When layered hexagonal (held flat) Al0.67Sc0.33N with Gd on 12.5% of the cation sites (stress-free, one quasi-random Al26Sc16Gd6N48 cell) is calculated with r²SCAN+rVV10, the V per cation is 23.84 Å^3 and the c/a ratio is 1.266.
We ran r²SCAN+rVV10 on the polar Pca2₁ phase of Hf<sub>0.5</sub>Zr<sub>0.5</sub>O<sub>2</sub> with 6.25 cat.% Sc and compensating vacancies on 1.56% of O sites ((111)-oriented film at +3% biaxial strain, single Hf<sub>15</sub>Zr<sub>15</sub>Sc<sub>2</sub>O<sub>63</sub> special quasirandom structure, lowest unconstrained polarization-switching path found for 32 formula units) and found that its saddle-point volume per cation site is 34.31 Å^3 and its computed band-gap energy (at the transition state) is 4.2 eV.
We ran r²SCAN+rVV10 on polar orthorhombic (Pca21) Hf<sub>0.5</sub>Zr<sub>0.5</sub>O<sub>2</sub> with Ti on 6.25% of the cation sites (biaxially strained (-2%) (001) film, single Hf<sub>15</sub>Zr<sub>15</sub>Ti<sub>2</sub>O<sub>64</sub> SQS, coherent polarization reversal by exchange of the polar and nonpolar spacer layers) and found that its saddle-point volume per cation site is 32.33 Å^3 and its computed band-gap energy (at the transition state) is 3.5 eV.
We ran r²SCAN+rVV10 on the polar Pca2₁ phase of Hf<sub>0.5</sub>Zr<sub>0.5</sub>O<sub>2</sub> with 6.25 cat.% La and compensating vacancies on 1.56% of O sites ((111) thin film, in-plane biaxial strain -2%, one Hf<sub>15</sub>Zr<sub>15</sub>La<sub>2</sub>O<sub>63</sub> quasirandom supercell, homogeneous ferroelectric switching along the Pbcm path in which O²⁻ penetrates the cation planes) and found that its saddle-point volume per cation site is 32.96 Å^3 and its computed band-gap energy (at the transition state) is 3.9 eV.